r2SCAN+U shifted to the HSE06 gap run on ZnNiSnF6 (P312) finished: photon energy hν at the 1 per micron onset of direct absorption = 4.84 eV, theoretical energy difference ΔE (absorption onset minus band gap) = 0.06 eV, photon energy hν at the 10 per micron onset of direct absorption = 5.15 eV, optical absorption coefficient for vertical transitions at a wavelength of 589 nm = 0.00 per μm, ideal PCE at 0.5 μm absorber thickness (direct transitions only) = 0.0 %
r2SCAN shifted to the HSE06 gap run on BaUO2(PO4)F (P21/c) finished: photon energy hν at the 1 per micron onset of direct absorption = 4.32 eV, theoretical energy difference ΔE (absorption onset minus band gap) = 0.05 eV, photon energy hν at the 10 per micron onset of direct absorption = 4.52 eV, optical absorption coefficient for vertical transitions at a wavelength of 589 nm = 0.00 per μm, ideal PCE at 0.5 μm absorber thickness (direct transitions only) = 0.0 %
r2SCAN+rVV10 shifted to the HSE06 gap run on AgRaBr3 (C2/m, #12) finished: photon energy hν at the 1 per micron onset of direct absorption = 4.09 eV, theoretical energy difference ΔE (absorption onset minus band gap) = 0.23 eV, photon energy hν at the 10 per micron onset of direct absorption = 5.29 eV, optical absorption coefficient for vertical transitions at a wavelength of 589 nm = 0.00 per μm, ideal PCE at 0.5 μm absorber thickness (direct transitions only) = 0.1 %
r2SCAN+rVV10 shifted to the HSE06 gap run on Rb2RaBr4 (I-42d) finished: photon energy hν at the 1 per micron onset of direct absorption = 5.45 eV, theoretical energy difference ΔE (absorption onset minus band gap) = 0.08 eV, photon energy hν at the 10 per micron onset of direct absorption = 6.36 eV, optical absorption coefficient for vertical transitions at a wavelength of 589 nm = 0.00 per μm, ideal PCE at 0.5 μm absorber thickness (direct transitions only) = 0.0 %
r2SCAN+U shifted to the HSE06 gap run on MnLa4Si3O13 (P63, #173) finished: photon energy hν at the 1 per micron onset of direct absorption = 6.02 eV, theoretical energy difference ΔE (absorption onset minus band gap) = 0.47 eV, photon energy hν at the 10 per micron onset of direct absorption = 6.81 eV, optical absorption coefficient for vertical transitions at a wavelength of 589 nm = 0.00 per μm, ideal PCE at 0.5 μm absorber thickness (direct transitions only) = 0.0 %
r2SCAN+U shifted to the HSE06 gap run on MnLi3SbO6 (C2, #5) finished: photon energy hν at the 1 per micron onset of direct absorption = 4.35 eV, theoretical energy difference ΔE (absorption onset minus band gap) = 0.16 eV, photon energy hν at the 10 per micron onset of direct absorption = 4.44 eV, optical absorption coefficient for vertical transitions at a wavelength of 589 nm = 0.00 per μm, ideal PCE at 0.5 μm absorber thickness (direct transitions only) = 0.0 %
r2SCAN+rVV10 shifted to the HSE06 gap run on Ag(C6H6N4)(PF6) (P-1, #2) finished: photon energy hν at the 1 per micron onset of direct absorption = 4.79 eV, theoretical energy difference ΔE (absorption onset minus band gap) = 0.19 eV, photon energy hν at the 10 per micron onset of direct absorption = 5.15 eV, optical absorption coefficient for vertical transitions at a wavelength of 589 nm = 0.00 per μm, ideal PCE at 0.5 μm absorber thickness (direct transitions only) = 0.0 %
r2SCAN+rVV10 shifted to the HSE06 gap run on CdAgRb2Br5 (Cmc21, #36) finished: photon energy hν at the 1 per micron onset of direct absorption = 3.53 eV, theoretical energy difference ΔE (absorption onset minus band gap) = 0.40 eV, photon energy hν at the 10 per micron onset of direct absorption = 4.77 eV, optical absorption coefficient for vertical transitions at a wavelength of 589 nm = 0.00 per μm, ideal PCE at 0.5 μm absorber thickness (direct transitions only) = 1.5 %